We ran HSE12 on the (112̄0) facet of Ag2 Ba1 (P6/mmm) (film thickness 12.0 Å) and found that its DOS near EF (about ±0.2 eV) is 0.287 states/eV per atom.